Relaxed structures from a DFT study of Be on Ga's site next to Be on Ga's site in GaN (P63mc)

They can include metastable forms and reference structures, such as a clean host or a free molecule. Learned potentials proposed many of the starting structures, and made any amorphous part.

A periodic cell (Be2Ga148N150, charge -2), relaxed in DD-r2SCAN (18.4% exact exchange):
300
Lattice="15.8551 0 0 -7.9275 13.7309 0 0 0 15.4707" pbc="T T T"
N 0.004 1.828 1.826
N 3.165 1.83 1.915
N 6.34 1.831 1.941
N 9.513 1.83 1.944
N 12.684 1.832 1.939
N -1.587 4.576 1.939
N 1.585 4.579 1.938
N 4.757 4.578 1.942
N 7.927 4.577 1.945
N 11.097 4.578 1.945
N -3.171 7.323 1.944
N -0.001 7.324 1.944
N 3.169 7.323 1.945
N 6.341 7.324 1.945
N 9.513 7.323 1.945
N -4.758 10.071 1.941
N -1.586 10.07 1.945
N 1.584 10.07 1.945
N 4.755 10.071 1.945
N 7.927 10.068 1.942
N -6.345 12.821 1.915
N -3.171 12.815 1.938
N -0.001 12.815 1.945
N 3.169 12.816 1.944
N 6.34 12.815 1.938
Ga 1.551 0.935 2.512
Ga 14.311 0.937 2.516
Ga 0.001 3.614 2.516
Ga 4.736 0.921 2.553
Ga 7.924 0.918 2.572
Ga 11.109 0.919 2.569
Ga 3.163 3.65 2.552
Ga 6.337 3.66 2.572
Ga 9.514 3.66 2.574
Ga 12.691 3.658 2.566
Ga -1.584 6.396 2.569
Ga 1.582 6.395 2.569
Ga 4.753 6.404 2.573
Ga 7.926 6.408 2.575
Ga 11.1 6.407 2.574
Ga -3.175 9.156 2.572
Ga -0.002 9.152 2.575
Ga 3.172 9.153 2.574
Ga 6.343 9.158 2.573
Ga 9.512 9.159 2.572
Ga -4.772 11.914 2.553
Ga -1.593 11.904 2.573
Ga 1.586 11.903 2.575
Ga 4.765 11.909 2.569
Ga 7.933 11.912 2.552
N 1.582 0.917 4.49
N 4.755 0.916 4.509
N 7.926 0.917 4.522
N 11.098 0.916 4.52
N 14.273 0.918 4.493
N 0 3.657 4.493
N 3.171 3.662 4.508
N 6.341 3.662 4.522
N 9.512 3.662 4.523
N 12.683 3.662 4.518
N -1.586 6.407 4.52
N 1.584 6.407 4.52
N 4.756 6.407 4.523
N 7.927 6.408 4.524
N 11.098 6.408 4.523
N -3.173 9.154 4.522
N -0.001 9.154 4.523
N 3.171 9.154 4.523
N 6.342 9.154 4.523
N 9.512 9.155 4.522
N -4.758 11.901 4.509
N -1.587 11.901 4.522
N 1.584 11.901 4.523
N 4.756 11.901 4.52
N 7.927 11.9 4.508
Ga 0.001 1.83 5.132
Ga 3.161 1.828 5.134
Ga 12.695 1.827 5.141
Ga -1.577 4.569 5.141
Ga 1.579 4.567 5.139
Ga -6.345 12.825 5.134
Ga -3.179 12.82 5.149
Ga 6.347 12.826 5.139
Ga 6.334 1.828 5.152
Ga 9.514 1.829 5.154
Ga 4.749 4.572 5.152
Ga 7.925 4.575 5.155
Ga 11.102 4.575 5.154
Ga -3.169 7.322 5.154
Ga -0.001 7.319 5.153
Ga 3.168 7.32 5.154
Ga 6.34 7.324 5.156
Ga 9.513 7.325 5.155
Ga -4.758 10.077 5.152
Ga -1.588 10.07 5.155
Ga 1.585 10.069 5.155
Ga 4.757 10.073 5.154
Ga 7.927 10.078 5.152
Ga -0.002 12.817 5.155
Ga 3.174 12.818 5.153
N 0 1.83 7.08
N 3.169 1.831 7.082
N 6.338 1.829 7.1
N 9.513 1.83 7.102
N 12.688 1.829 7.092
N -1.583 4.574 7.092
N 1.584 4.573 7.091
N 4.752 4.575 7.1
N 7.926 4.576 7.102
N 11.1 4.576 7.102
N -3.17 7.323 7.102
N -0.001 7.322 7.101
N 3.17 7.323 7.101
N 6.341 7.324 7.103
N 9.513 7.324 7.102
N -4.757 10.074 7.1
N -1.587 10.07 7.101
N 1.585 10.07 7.102
N 4.756 10.07 7.101
N 7.927 10.074 7.1
N -6.343 12.817 7.082
N -3.175 12.818 7.098
N -0.001 12.816 7.101
N 3.171 12.816 7.101
N 6.345 12.818 7.091
Ga 1.584 0.916 7.727
Ga 4.743 0.92 7.742
Ga 7.924 0.917 7.738
Ga 11.105 0.918 7.737
Ga 14.279 0.919 7.736
Ga 0.002 3.651 7.736
Ga 3.164 3.651 7.741
Ga 6.337 3.659 7.737
Ga 9.514 3.661 7.737
Ga 12.691 3.657 7.735
Ga -1.585 6.4 7.737
Ga 1.584 6.399 7.734
Ga 4.754 6.404 7.737
Ga 7.927 6.408 7.737
Ga 11.099 6.407 7.737
Ga -3.175 9.156 7.738
Ga -0.002 9.152 7.736
Ga 3.172 9.153 7.737
Ga 6.344 9.158 7.737
Ga 9.512 9.159 7.737
Ga -4.767 11.909 7.742
Ga -1.592 11.904 7.735
Ga 1.586 11.902 7.736
Ga 4.764 11.905 7.734
Ga 7.933 11.911 7.741
N 1.586 0.915 9.649
N 4.743 0.92 9.684
N 7.925 0.918 9.683
N 11.105 0.918 9.682
N 14.281 0.919 9.675
N 0.002 3.65 9.675
N 3.165 3.65 9.683
N 6.34 3.661 9.68
N 9.513 3.661 9.681
N 12.689 3.659 9.68
N -1.585 6.4 9.682
N 1.585 6.402 9.679
N 4.755 6.405 9.682
N 7.927 6.408 9.682
N 11.099 6.407 9.681
N -3.175 9.155 9.683
N -0.001 9.153 9.681
N 3.171 9.153 9.682
N 6.344 9.156 9.682
N 9.513 9.156 9.68
N -4.768 11.909 9.684
N -1.588 11.902 9.679
N 1.586 11.901 9.681
N 4.76 11.903 9.679
N 7.935 11.911 9.683
Ga 6.327 1.827 10.322
Ga 9.516 1.829 10.319
Ga 12.705 1.825 10.33
Ga -1.571 4.561 10.33
Ga 1.579 4.564 10.327
Ga 4.744 4.566 10.32
Ga 7.924 4.574 10.317
Ga 11.105 4.573 10.317
Ga -3.168 7.321 10.319
Ga 0 7.317 10.318
Ga 3.167 7.318 10.318
Ga 6.34 7.324 10.318
Ga 9.514 7.327 10.317
Ga -4.761 10.084 10.322
Ga -1.588 10.071 10.317
Ga 1.585 10.069 10.317
Ga 4.759 10.074 10.318
Ga 7.93 10.085 10.32
Ga -3.18 12.821 10.32
Ga -0.003 12.817 10.317
Ga 3.176 12.818 10.318
Ga 6.35 12.828 10.327
Ga 0.027 1.815 10.364
Ga 3.136 1.814 10.374
Ga -6.345 12.854 10.374
N 0.096 1.775 12.272
N 3.076 1.782 12.298
N 6.322 1.824 12.264
N 9.517 1.827 12.263
N 12.715 1.821 12.268
N -1.562 4.555 12.268
N 1.577 4.571 12.263
N 4.743 4.565 12.26
N 7.925 4.575 12.261
N 11.104 4.574 12.259
N -3.166 7.322 12.263
N 0 7.321 12.26
N 3.167 7.321 12.261
N 6.339 7.325 12.261
N 9.514 7.326 12.261
N -4.761 10.089 12.264
N -1.586 10.071 12.26
N 1.584 10.07 12.261
N 4.756 10.073 12.261
N 7.93 10.087 12.26
N -3.173 12.816 12.257
N -0.002 12.815 12.26
N 3.173 12.816 12.26
N 6.343 12.825 12.263
N -6.347 12.922 12.298
Be 1.546 0.938 12.945
Ga 4.686 0.923 12.892
Ga 7.916 0.918 12.894
Ga 11.124 0.919 12.897
Ga 14.364 0.933 12.941
Ga 0.031 3.571 12.941
Ga 3.14 3.608 12.891
Ga 6.329 3.655 12.892
Ga 9.516 3.659 12.893
Ga 12.702 3.651 12.895
Ga -1.577 6.384 12.897
Ga 1.581 6.387 12.898
Ga 4.749 6.395 12.893
Ga 7.926 6.408 12.893
Ga 11.102 6.406 12.893
Ga -0.003 9.15 12.894
Ga -3.18 9.163 12.894
Ga 3.173 9.153 12.895
Ga 6.349 9.166 12.893
Ga 9.512 9.168 12.892
Ga -1.598 11.907 12.893
Ga 1.587 11.904 12.894
Ga 4.773 11.914 12.898
Ga -4.799 11.957 12.892
Ga 7.959 11.953 12.891
N 4.734 0.922 14.838
N 7.925 0.919 14.839
N 11.116 0.922 14.841
N 1.478 0.977 14.754
N 3.17 3.665 14.832
N 6.341 3.663 14.836
N 9.513 3.663 14.838
N 12.682 3.663 14.835
N -1.583 6.389 14.841
N 1.58 6.392 14.841
N 4.756 6.406 14.838
N 7.927 6.408 14.838
N 11.097 6.407 14.838
N -3.176 9.154 14.839
N -0.002 9.151 14.839
N 3.172 9.153 14.84
N 6.343 9.155 14.838
N 9.511 9.154 14.836
N -4.774 11.916 14.838
N -1.59 11.902 14.839
N 1.587 11.903 14.839
N 4.767 11.913 14.841
N 7.923 11.899 14.832
N 14.359 0.966 14.871
N 0 3.558 14.871
Be 0.032 1.812 15.417
Ga 3.063 1.807 15.406
Ga -6.376 12.921 15.406
Ga 6.317 1.827 15.461
Ga 9.524 1.829 15.466
Ga 12.751 1.824 15.456
Ga -1.546 4.522 15.456
Ga 1.551 4.522 15.455
Ga 4.74 4.565 15.463
Ga 7.924 4.574 15.468
Ga 11.109 4.571 15.468
Ga -3.164 7.315 15.466
Ga -0.001 7.31 15.467
Ga 3.163 7.311 15.467
Ga 6.338 7.325 15.467
Ga 9.514 7.327 15.468
Ga -4.767 10.093 15.461
Ga -1.59 10.071 15.468
Ga 1.585 10.069 15.469
Ga 4.762 10.082 15.467
Ga 7.929 10.089 15.463
Ga -3.19 12.826 15.459
Ga -0.004 12.818 15.468
Ga 3.182 12.823 15.467
Ga 6.372 12.872 15.455

A periodic cell (Be2Ga148N150, charge -1, net moment 1 μB), relaxed in r2SCAN:
300
Lattice="15.919 0 0 -7.9595 13.7863 0 0 0 15.5531" pbc="T T T"
Ga -1.625 4.619 0.001
Be -3.234 7.381 0.017
Ga -0.037 7.368 0.001
N -0.001 1.841 1.949
N 12.732 1.838 1.95
N 11.142 4.595 1.949
N -3.19 7.356 1.856
N 3.18 7.352 1.949
N 9.549 7.354 1.948
N -4.779 10.11 1.948
N -1.593 10.11 1.949
N 1.59 10.112 1.95
N 3.182 1.839 1.953
N 6.365 1.839 1.953
N 9.549 1.84 1.952
N -1.595 4.589 1.963
N 1.59 4.596 1.951
N 4.774 4.596 1.953
N 7.957 4.596 1.952
N 0.003 7.357 1.963
N 6.366 7.353 1.951
N 4.773 10.11 1.953
N 7.956 10.111 1.953
N -6.369 12.868 1.951
N -3.186 12.868 1.952
N -0.003 12.867 1.952
N 3.181 12.868 1.952
N 6.366 12.869 1.953
Ga -1.628 6.454 2.548
Ga 11.169 6.45 2.546
Ga -3.186 9.159 2.546
Ga 1.589 0.918 2.587
Ga 4.774 0.917 2.589
Ga 7.958 0.919 2.588
Ga 11.141 0.921 2.588
Ga 14.325 0.923 2.587
Ga -0.004 3.68 2.589
Ga 3.18 3.678 2.589
Ga 6.368 3.678 2.589
Ga 9.555 3.683 2.584
Ga 12.728 3.678 2.587
Ga 1.586 6.435 2.589
Ga 4.774 6.436 2.587
Ga 7.966 6.437 2.584
Ga -0.006 9.195 2.587
Ga 3.179 9.19 2.587
Ga 6.367 9.191 2.589
Ga 9.554 9.189 2.581
Ga -4.776 11.94 2.584
Ga -1.597 11.94 2.584
Ga 1.588 11.948 2.588
Ga 4.773 11.949 2.589
Ga 7.959 11.948 2.589
N 1.59 0.919 4.544
N 4.774 0.919 4.545
N 7.958 0.919 4.545
N 11.142 0.919 4.545
N 14.325 0.92 4.544
N 0 3.676 4.544
N 3.182 3.677 4.545
N 6.366 3.677 4.545
N 9.55 3.677 4.542
N 12.732 3.674 4.542
N -1.597 6.436 4.524
N 1.592 6.433 4.544
N 4.774 6.435 4.544
N 7.958 6.434 4.542
N 11.145 6.436 4.523
N -3.185 9.188 4.523
N -0.001 9.194 4.542
N 3.182 9.191 4.544
N 6.366 9.191 4.545
N 9.549 9.192 4.54
N -4.777 11.948 4.542
N -1.594 11.948 4.542
N 1.59 11.948 4.545
N 4.774 11.949 4.545
N 7.958 11.949 4.545
Ga -0.002 1.839 5.183
Ga 3.182 1.838 5.183
Ga 6.366 1.838 5.183
Ga 9.55 1.841 5.182
Ga 12.733 1.841 5.183
Ga -1.595 4.602 5.168
Ga 1.589 4.596 5.183
Ga 4.774 4.597 5.183
Ga 7.96 4.598 5.181
Ga 11.143 4.604 5.172
Ga -3.187 7.354 5.167
Ga -0.008 7.351 5.168
Ga 3.181 7.353 5.183
Ga 6.368 7.352 5.183
Ga 9.557 7.351 5.171
Ga -4.772 10.105 5.171
Ga -1.6 10.106 5.172
Ga 1.588 10.109 5.183
Ga 4.774 10.109 5.183
Ga 7.961 10.109 5.182
Ga -6.367 12.866 5.183
Ga -3.186 12.865 5.181
Ga -0.004 12.866 5.182
Ga 3.181 12.868 5.184
Ga 6.367 12.868 5.183
N -0.001 1.839 7.138
N 3.182 1.838 7.138
N 6.366 1.838 7.138
N 9.55 1.839 7.138
N 12.734 1.84 7.139
N -1.593 4.595 7.124
N 1.59 4.596 7.138
N 4.774 4.596 7.138
N 7.959 4.597 7.138
N 11.143 4.598 7.131
N -3.186 7.353 7.123
N -0.001 7.353 7.124
N 3.182 7.352 7.138
N 6.367 7.352 7.139
N 9.552 7.352 7.13
N -4.776 10.108 7.13
N -1.595 10.108 7.131
N 1.589 10.109 7.139
N 4.774 10.11 7.138
N 7.96 10.109 7.138
N -6.368 12.867 7.139
N -3.186 12.866 7.138
N -0.002 12.867 7.138
N 3.182 12.868 7.139
N 6.366 12.868 7.138
Ga 1.59 0.919 7.779
Ga 4.774 0.917 7.777
Ga 7.959 0.919 7.778
Ga 11.143 0.921 7.779
Ga 14.326 0.921 7.778
Ga -0.006 3.68 7.776
Ga 3.182 3.677 7.777
Ga 6.368 3.678 7.777
Ga 9.554 3.68 7.777
Ga 12.735 3.682 7.775
Ga -1.595 6.435 7.76
Ga 1.586 6.436 7.776
Ga 4.774 6.435 7.779
Ga 7.964 6.436 7.778
Ga 11.146 6.436 7.773
Ga -3.185 9.186 7.773
Ga -0.006 9.187 7.775
Ga 3.181 9.19 7.778
Ga 6.368 9.191 7.778
Ga 9.555 9.188 7.777
Ga -4.776 11.942 7.778
Ga -1.594 11.943 7.777
Ga 1.589 11.947 7.779
Ga 4.774 11.948 7.778
Ga 7.959 11.947 7.778
N 1.589 0.919 9.734
N 4.774 0.917 9.731
N 7.959 0.919 9.732
N 11.144 0.921 9.733
N 14.326 0.921 9.731
N -0.006 3.68 9.73
N 3.182 3.677 9.73
N 6.368 3.677 9.731
N 9.555 3.68 9.73
N 12.736 3.683 9.73
N -1.592 6.433 9.701
N 1.585 6.436 9.73
N 4.773 6.435 9.734
N 7.965 6.437 9.734
N 11.148 6.436 9.724
N -3.184 9.184 9.724
N -0.006 9.186 9.73
N 3.181 9.19 9.731
N 6.367 9.191 9.731
N 9.555 9.188 9.731
N -4.776 11.941 9.734
N -1.594 11.943 9.73
N 1.59 11.946 9.733
N 4.774 11.948 9.731
N 7.959 11.948 9.731
Ga -0.003 1.845 10.375
Ga 3.182 1.838 10.372
Ga 6.367 1.838 10.372
Ga 9.551 1.842 10.373
Ga 12.736 1.847 10.373
Ga -1.594 4.61 10.378
Ga 1.588 4.597 10.37
Ga 4.774 4.596 10.372
Ga 7.962 4.598 10.373
Ga 11.145 4.606 10.381
Ga -3.177 7.348 10.379
Ga -0.014 7.347 10.378
Ga 9.565 7.35 10.385
Ga 3.176 7.351 10.375
Ga 6.37 7.352 10.374
Ga -4.767 10.099 10.385
Ga -1.601 10.102 10.381
Ga 1.584 10.104 10.373
Ga 4.774 10.109 10.371
Ga 7.964 10.107 10.371
Ga -6.366 12.864 10.374
Ga -3.185 12.863 10.373
Ga -0.004 12.864 10.373
Ga 3.181 12.868 10.372
Ga 6.367 12.869 10.371
N 3.182 1.84 12.324
N 6.366 1.838 12.324
N 9.551 1.844 12.325
N -0.009 1.867 12.328
N 12.742 1.867 12.325
N 1.589 4.596 12.319
N 4.773 4.595 12.324
N 7.962 4.597 12.324
N 11.147 4.61 12.328
N -1.593 4.73 12.339
N -3.062 7.282 12.322
N -0.117 7.285 12.339
N 3.154 7.345 12.328
N 6.37 7.349 12.327
N 9.593 7.342 12.335
N -4.747 10.078 12.335
N -1.603 10.099 12.328
N 1.57 10.089 12.324
N 4.77 10.107 12.324
N 7.964 10.107 12.323
N -6.364 12.866 12.327
N -3.184 12.863 12.324
N -0.006 12.864 12.325
N 3.179 12.869 12.325
N 6.367 12.872 12.324
Be -1.6 6.438 12.548
Ga 1.583 0.928 12.961
Ga 4.773 0.915 12.962
Ga 7.96 0.918 12.963
Ga 11.149 0.933 12.96
Ga 14.325 0.932 12.961
Ga -0.036 3.735 12.954
Ga 3.175 3.681 12.962
Ga 6.37 3.68 12.962
Ga 9.565 3.69 12.967
Ga 12.763 3.735 12.954
Ga 1.523 6.435 12.954
Ga 4.763 6.436 12.961
Ga 7.985 6.438 12.965
Ga 11.238 6.449 13.012
Ga -3.15 9.1 13.012
Ga -0.038 9.137 12.954
Ga 3.171 9.186 12.961
Ga 6.369 9.19 12.962
Ga 9.566 9.182 12.966
Ga -4.767 11.923 12.965
Ga -1.597 11.929 12.967
Ga 1.582 11.935 12.96
Ga 4.773 11.949 12.962
Ga 7.961 11.947 12.962
N 1.586 0.922 14.915
N 4.773 0.916 14.916
N 7.96 0.918 14.917
N 11.142 0.921 14.912
N 14.323 0.922 14.914
N -0.023 3.698 14.912
N 3.175 3.681 14.916
N 6.368 3.679 14.916
N 9.566 3.693 14.919
N 12.733 3.679 14.906
N 1.561 6.442 14.912
N 4.77 6.437 14.915
N 7.975 6.44 14.916
N -0.004 9.191 14.906
N 3.179 9.192 14.914
N 6.365 9.193 14.914
N 9.546 9.194 14.913
N -4.774 11.931 14.916
N -1.6 11.926 14.919
N 1.589 11.948 14.912
N 4.773 11.949 14.915
N 7.956 11.949 14.914
N 11.238 6.498 14.955
N -3.193 9.076 14.955
N -1.733 6.515 15.203
Ga -0.008 1.853 15.545
Ga 9.554 1.852 15.55
Ga 12.73 1.85 15.546
Ga 1.576 4.604 15.548
Ga 7.968 4.603 15.55
Ga 11.169 4.658 15.543
Ga 9.607 7.349 15.54
Ga 3.166 7.351 15.545
Ga 6.376 7.352 15.548
Ga -4.746 10.063 15.54
Ga -1.634 10.056 15.543
Ga 1.579 10.107 15.546
Ga -6.363 12.859 15.548
Ga -3.187 12.855 15.55
Ga -0.011 12.857 15.55
Ga 3.179 12.87 15.549
Ga 3.18 1.839 15.551
Ga 6.366 1.838 15.551
Ga 4.772 4.598 15.551
Ga 4.772 10.108 15.551
Ga 7.965 10.106 15.551
Ga 6.367 12.87 15.551

A periodic cell (Be2Ga148N150, charge -2), relaxed in r2SCAN:
300
Lattice="15.919 0 0 -7.9595 13.7863 0 0 0 15.5531" pbc="T T T"
N 0.004 1.835 1.827
N 3.177 1.837 1.925
N 12.736 1.839 1.948
N -1.593 4.594 1.948
N 1.591 4.596 1.947
N -6.371 12.873 1.925
N -3.184 12.867 1.948
N 6.366 12.867 1.947
N 6.365 1.838 1.95
N 9.551 1.837 1.953
N 4.776 4.596 1.951
N 7.959 4.595 1.954
N 11.142 4.596 1.954
N -3.183 7.353 1.953
N -0.001 7.353 1.953
N 3.182 7.353 1.954
N 6.366 7.353 1.954
N 9.551 7.353 1.954
N -4.777 10.112 1.95
N -1.593 10.111 1.954
N 1.59 10.111 1.955
N 4.774 10.112 1.954
N 7.959 10.109 1.951
N -0.001 12.867 1.954
N 3.182 12.867 1.953
Ga 1.557 0.939 2.527
Ga 14.37 0.942 2.531
Ga 0.002 3.627 2.531
Ga 4.755 0.925 2.568
Ga 7.956 0.922 2.586
Ga 11.155 0.923 2.583
Ga 3.175 3.664 2.567
Ga 6.362 3.674 2.586
Ga 9.553 3.675 2.589
Ga 12.742 3.672 2.58
Ga -1.59 6.421 2.583
Ga 1.588 6.421 2.583
Ga 4.773 6.43 2.588
Ga 7.958 6.434 2.589
Ga 11.145 6.433 2.589
Ga -3.188 9.193 2.586
Ga -0.002 9.188 2.589
Ga 3.185 9.19 2.588
Ga 6.369 9.195 2.588
Ga 9.55 9.196 2.586
Ga -4.792 11.963 2.568
Ga -1.599 11.952 2.587
Ga 1.593 11.951 2.589
Ga 4.785 11.957 2.583
Ga 7.965 11.961 2.567
N 1.588 0.921 4.514
N 4.773 0.92 4.532
N 7.958 0.92 4.545
N 11.143 0.92 4.543
N 14.331 0.922 4.516
N 0 3.671 4.516
N 3.184 3.676 4.531
N 6.366 3.676 4.545
N 9.551 3.677 4.546
N 12.734 3.677 4.541
N -1.593 6.433 4.543
N 1.591 6.433 4.543
N 4.775 6.433 4.545
N 7.959 6.434 4.546
N 11.143 6.434 4.546
N -3.186 9.191 4.545
N -0.001 9.191 4.546
N 3.183 9.191 4.546
N 6.367 9.191 4.545
N 9.551 9.192 4.545
N -4.778 11.949 4.532
N -1.594 11.949 4.545
N 1.591 11.949 4.546
N 4.776 11.949 4.543
N 7.959 11.948 4.531
Ga 0.001 1.837 5.162
Ga 3.174 1.835 5.163
Ga 6.36 1.836 5.18
Ga 9.553 1.837 5.183
Ga 12.747 1.834 5.169
Ga -1.583 4.587 5.169
Ga 1.585 4.585 5.167
Ga 4.768 4.591 5.181
Ga 7.957 4.594 5.184
Ga 11.147 4.593 5.183
Ga -0.001 7.349 5.181
Ga 3.181 7.35 5.182
Ga -3.182 7.352 5.183
Ga 6.366 7.354 5.184
Ga 9.551 7.355 5.184
Ga -4.778 10.118 5.18
Ga -1.594 10.111 5.183
Ga 1.591 10.11 5.183
Ga 4.776 10.114 5.182
Ga 7.959 10.118 5.181
Ga -6.37 12.877 5.163
Ga -3.192 12.871 5.177
Ga -0.002 12.868 5.183
Ga 3.186 12.869 5.181
Ga 6.373 12.877 5.167
N 0 1.838 7.119
N 3.182 1.838 7.12
N 6.363 1.836 7.137
N 9.551 1.837 7.139
N 12.739 1.837 7.13
N -1.589 4.593 7.13
N 1.591 4.591 7.128
N 4.771 4.593 7.137
N 7.958 4.595 7.139
N 11.145 4.594 7.138
N -3.183 7.353 7.139
N -0.001 7.351 7.137
N 3.182 7.352 7.138
N 6.366 7.353 7.139
N 9.551 7.354 7.139
N -4.777 10.114 7.137
N -1.593 10.11 7.138
N 1.591 10.11 7.139
N 4.775 10.111 7.138
N 7.959 10.115 7.137
N -6.369 12.869 7.12
N -3.188 12.87 7.135
N -0.001 12.868 7.138
N 3.184 12.868 7.137
N 6.37 12.87 7.128
Ga 1.59 0.92 7.771
Ga 4.762 0.923 7.785
Ga 7.956 0.921 7.78
Ga 11.15 0.922 7.779
Ga 14.337 0.922 7.78
Ga 0.002 3.666 7.78
Ga 3.177 3.666 7.783
Ga 6.363 3.674 7.779
Ga 9.552 3.676 7.779
Ga 12.742 3.672 7.777
Ga -1.591 6.426 7.779
Ga 1.591 6.424 7.777
Ga 4.773 6.43 7.779
Ga 7.959 6.434 7.779
Ga 11.144 6.433 7.779
Ga -3.187 9.193 7.78
Ga -0.002 9.189 7.778
Ga 3.184 9.19 7.779
Ga 6.369 9.194 7.779
Ga 9.551 9.196 7.779
Ga -4.786 11.957 7.785
Ga -1.598 11.952 7.777
Ga 1.592 11.95 7.778
Ga 4.783 11.953 7.777
Ga 7.965 11.959 7.783
N 1.592 0.919 9.702
N 4.762 0.924 9.736
N 7.957 0.921 9.733
N 11.149 0.922 9.733
N 14.339 0.923 9.727
N 0.002 3.664 9.727
N 3.178 3.664 9.735
N 6.365 3.675 9.731
N 9.552 3.676 9.732
N 12.74 3.673 9.731
N -1.592 6.426 9.733
N 1.591 6.428 9.73
N 4.774 6.43 9.732
N 7.959 6.434 9.732
N 11.143 6.433 9.732
N -3.188 9.192 9.733
N -0.001 9.19 9.732
N 3.184 9.19 9.732
N 6.37 9.193 9.732
N 9.551 9.193 9.731
N -1.595 11.95 9.73
N 1.592 11.949 9.732
N -4.787 11.958 9.736
N 4.78 11.951 9.73
N 7.967 11.959 9.735
Ga 0.027 1.822 10.423
Ga 3.149 1.821 10.432
Ga 6.353 1.835 10.378
Ga 9.554 1.836 10.375
Ga 12.756 1.833 10.386
Ga -1.577 4.58 10.386
Ga 1.585 4.583 10.384
Ga 4.763 4.585 10.376
Ga 7.956 4.593 10.372
Ga 11.15 4.591 10.372
Ga 0 7.347 10.373
Ga 3.18 7.348 10.374
Ga -3.181 7.351 10.375
Ga 6.365 7.354 10.373
Ga 9.552 7.356 10.372
Ga -4.78 10.124 10.378
Ga -1.595 10.112 10.373
Ga 1.591 10.11 10.373
Ga 4.778 10.115 10.374
Ga 7.962 10.125 10.376
Ga -6.371 12.906 10.432
Ga -3.193 12.872 10.376
Ga -0.003 12.868 10.373
Ga 3.189 12.87 10.373
Ga 6.375 12.879 10.384
N 0.101 1.78 12.34
N 6.347 1.832 12.328
N 9.555 1.834 12.327
N 12.767 1.829 12.333
N -1.568 4.573 12.333
N 1.584 4.589 12.328
N 4.762 4.583 12.325
N 7.957 4.593 12.325
N 11.148 4.592 12.323
N -3.179 7.351 12.327
N 0 7.351 12.324
N 3.18 7.351 12.325
N 6.364 7.354 12.326
N 9.552 7.356 12.325
N -4.78 10.13 12.328
N -1.593 10.111 12.324
N 1.591 10.11 12.325
N 4.775 10.114 12.325
N 7.963 10.128 12.325
N -3.186 12.868 12.322
N -0.002 12.867 12.324
N 3.186 12.868 12.324
N 6.369 12.877 12.328
N 3.083 1.785 12.366
N -6.373 12.981 12.366
Be 1.553 0.941 13.013
Ga 4.704 0.927 12.962
Ga 7.947 0.922 12.963
Ga 11.169 0.923 12.966
Ga 14.422 0.938 13.011
Ga 0.031 3.585 13.011
Ga 3.153 3.621 12.96
Ga 6.355 3.67 12.961
Ga 9.554 3.674 12.963
Ga 12.752 3.666 12.965
Ga -1.583 6.409 12.966
Ga 1.588 6.412 12.967
Ga 4.768 6.421 12.962
Ga 7.958 6.434 12.962
Ga 11.146 6.432 12.963
Ga -3.193 9.2 12.963
Ga -0.003 9.187 12.963
Ga 3.186 9.189 12.964
Ga 6.375 9.203 12.962
Ga 9.55 9.205 12.961
Ga -4.819 12.006 12.962
Ga -1.605 11.955 12.963
Ga 1.594 11.952 12.963
Ga 4.792 11.962 12.967
Ga 7.992 12.002 12.96
N 1.48 0.984 14.828
N 4.752 0.925 14.915
N 7.956 0.923 14.917
N 11.161 0.926 14.918
N 3.182 3.679 14.91
N 6.366 3.677 14.914
N 9.552 3.677 14.916
N 12.734 3.677 14.913
N -1.589 6.414 14.918
N 1.586 6.417 14.919
N 4.775 6.432 14.915
N 7.959 6.434 14.916
N 11.142 6.432 14.916
N -3.189 9.191 14.917
N -0.002 9.188 14.917
N 3.185 9.19 14.918
N 6.369 9.192 14.915
N 9.549 9.191 14.914
N 7.956 11.948 14.91
N -4.793 11.965 14.915
N -1.596 11.95 14.916
N 1.593 11.951 14.917
N 4.787 11.961 14.919
N 14.423 0.973 14.951
N 0.001 3.566 14.951
Be 0.032 1.82 15.499
Ga 3.073 1.812 15.489
Ga 6.342 1.835 15.544
Ga 9.562 1.836 15.549
Ga 12.804 1.83 15.539
Ga -1.551 4.539 15.539
Ga 1.557 4.54 15.538
Ga 4.759 4.583 15.546
Ga -3.177 7.344 15.549
Ga -0.001 7.339 15.549
Ga 3.175 7.341 15.55
Ga -4.786 10.134 15.544
Ga 4.782 10.123 15.55
Ga 7.961 10.131 15.546
Ga -3.203 12.878 15.542
Ga 3.195 12.874 15.549
Ga 6.398 12.925 15.538
Ga -6.401 12.976 15.489
Ga 7.956 4.592 15.551
Ga 11.154 4.589 15.551
Ga 6.364 7.355 15.55
Ga 9.553 7.357 15.551
Ga -1.597 10.112 15.55
Ga 1.592 10.11 15.551
Ga -0.004 12.87 15.55
